Simulation summary

compound  symmetry  functional  calculated E<sub>g</sub> [eV]
orthorhombic LuAcO<sub>3</sub>  Imma, No. 74  DFT-HSE06  5.06
Mg3VO4  Cmmm  r2SCAN+U  2.50
tetragonal phosphorus oxynitride  P4<sub>1</sub>, No. 76  DFT-r2SCAN  6.19
rhombohedral NaZn<sub>2</sub>InS<sub>4</sub>  R-3m, No. 166  r2SCAN+rVV10  2.61
cubic IrPSe  P2<sub>1</sub>3, No. 198  HSE06 with spin-orbit coupling  2.22
rhombohedral AcBe<sub>2</sub>F<sub>7</sub>  R-3, No. 148  DFT-HSE06  9.87
trigonal SrAl<sub>2</sub>Sn<sub>2</sub>  P-3m1, No. 164  DFT-HSE06  0.00
GdIrSi  Pnma  DFT-r2SCAN  0.00